LaBiOSe$_2$ (space group R$\bar{3}$m) / r2SCAN+rVV10 / formation energy -1.92 eV/atom
CaPb$_2$TeO$_6$ (space group P2$_1$/c) / r²SCAN / formation energy -1.72 eV/atom
Gd$_2$AsF$_3$ (space group P$\bar{3}$m1) / r²SCAN / formation energy -3.39 eV/atom
CaNiC (calcium nickel carbide) (space group P4$_2$/mmc) / r²SCAN / formation energy -0.04 eV/atom
Mo$_2$N$_2$ICl$_5$ (space group P$\bar{1}$) / r2SCAN+D4 / formation energy -0.78 eV/atom
α-boron suboxide / r2SCAN+rVV10 / formation energy -0.76 eV/atom
Ba$_2$PCl (space group R$\bar{3}$m) / GGA-PBE / formation energy -1.73 eV/atom
Tl$_2$BaPbTe$_4$ (thallium barium lead telluride) (space group I$\bar{4}$2m) / r2SCAN+rVV10 / formation energy -0.70 eV/atom
SrAg intermetallic (space group Pm$\bar{3}$m) / r²SCAN / formation energy -0.23 eV/atom
Ba$_3$Dy$_4$O$_9$ (barium dysprosium oxide) (space group P$\bar{6}$2c) / r²SCAN / formation energy -3.44 eV/atom
Mn2SnSeS3 (space group Amm2) / r²SCAN / formation energy -0.80 eV/atom
LaNb$_2$O$_6$ (lanthanum niobium oxide) (space group Pmma) / r²SCAN / formation energy -3.19 eV/atom